ordered W0.8Mo0.2 (C2/m, monoclinic), +2.4% (100) biaxial strain by PBEsol -> largest Mo–ligand distance in the first coordination shell 2.802 Å, lattice strain perpendicular to the (100) planes -1.888 %
NbMoGe2Si2 (Pm, monoclinic), +1.5% (001) biaxial strain by r2SCAN -> largest Mo–ligand distance in the first coordination shell 2.756 Å, lattice strain perpendicular to the (001) planes -0.647 %
ordered W0.5Mo0.5 (Cmmm, orthorhombic), +3% (010) biaxial strain by LDA -> largest Mo–ligand distance in the first coordination shell 2.794 Å, lattice strain perpendicular to the (010) planes -2.493 %
MoReS2Te2 (Imm2) by PBEsol -> largest Mo–ligand distance in the first coordination shell 2.341 Å
TaMo6 (Fmmm, orthorhombic), uniaxial strain ∥ [010]: +2% by PBE -> largest Mo–ligand distance in the first coordination shell 3.249 Å, average transverse strain -0.590 %
TaMoS4 (Pm), -2.4% biaxial strain in the (001) plane by PBE+D3(BJ) -> largest Mo–ligand distance in the first coordination shell 2.409 Å, lattice strain perpendicular to the (001) planes 0.830 %
MoNbTi2O8 (C2/m, monoclinic), P = 2 GPa by PBEsol -> largest Mo–ligand distance in the first coordination shell 2.024 Å, ΔV/V -0.842 %
W2MoO9 (Cmmm, orthorhombic), +0.75% (001) biaxial strain by PBE -> largest Mo–ligand distance in the first coordination shell 1.924 Å, lattice strain perpendicular to the (001) planes -0.088 %
Mo3ReS8 (Imm2), +1.5% biaxial strain in the (010) plane by PBE+D3(BJ) -> largest Mo–ligand distance in the first coordination shell 2.446 Å, lattice strain perpendicular to the (010) planes -0.694 %
TaMoGeSi3 (Amm2, orthorhombic), -1.5% (001) biaxial strain by PBEsol -> largest Mo–ligand distance in the first coordination shell 2.704 Å, lattice strain perpendicular to the (001) planes 0.691 %
TiMoNb3Ru5 (Pm), +1% uniaxial strain along [100] by PBE -> largest Mo–ligand distance in the first coordination shell 2.673 Å, average transverse strain -0.338 %
VMo4 (Fmmm, orthorhombic), uniaxial strain ∥ [100]: -4.5% by PBE -> largest Mo–ligand distance in the first coordination shell 3.199 Å, average transverse strain 1.268 %
ordered W0.2Mo0.8S2 (Cm, monoclinic), +3% (100) biaxial strain by PBE+D3(BJ) -> largest Mo–ligand distance in the first coordination shell 2.423 Å, lattice strain perpendicular to the (100) planes -1.086 %
WMo2Si6 (C222, orthorhombic), -4.5% (001) biaxial strain by PBE -> largest Mo–ligand distance in the first coordination shell 2.614 Å, lattice strain perpendicular to the (001) planes 3.095 %
ordered Zr0.25Ti0.75MoSi2 (C2, monoclinic), uniaxial strain ∥ [100]: -1.5% by PBEsol -> largest Mo–ligand distance in the first coordination shell 2.982 Å, average transverse strain 0.580 %
WMoCSi (Pmm2, orthorhombic), +1% (100) biaxial strain by PBE -> largest Mo–ligand distance in the first coordination shell 2.511 Å, lattice strain perpendicular to the (100) planes -0.907 %
TaMo3S8 (Imm2, orthorhombic), uniaxial strain ∥ [010]: +1% by PBE+D3(BJ) -> largest Mo–ligand distance in the first coordination shell 2.412 Å, average transverse strain -0.033 %
W2MoReSe8 (Pm, monoclinic), uniaxial strain ∥ [100]: -1.2% by PBE+D3(BJ) -> largest Mo–ligand distance in the first coordination shell 2.801 Å, average transverse strain 0.336 %
Mo2S3Se (Pmm2), +1.2% biaxial strain in the (010) plane by PBE+D3(BJ) -> largest Mo–ligand distance in the first coordination shell 2.530 Å, lattice strain perpendicular to the (010) planes -0.432 %
ordered W0.5Mo1.5IrPt (Pmm2, orthorhombic) by PBEsol -> largest Mo–ligand distance in the first coordination shell 2.803 Å
TiMoCo (Ima2, orthorhombic) by PBEsol -> largest Mo–ligand distance in the first coordination shell 3.126 Å
Ta2NbMoSe8 (Imm2, orthorhombic), +3.6% (010) biaxial strain by PBE+D3(BJ) -> largest Mo–ligand distance in the first coordination shell 2.576 Å, lattice strain perpendicular to the (010) planes -1.291 %
MoGeSi (Cmcm), -2% biaxial strain in the (010) plane by PBE -> largest Mo–ligand distance in the first coordination shell 2.782 Å, lattice strain perpendicular to the (010) planes 0.963 %
ordered W0.75Mo0.25O3 (Pmm2, orthorhombic), -4.5% (001) biaxial strain by PBEsol -> largest Mo–ligand distance in the first coordination shell 1.844 Å, lattice strain perpendicular to the (001) planes 7.338 %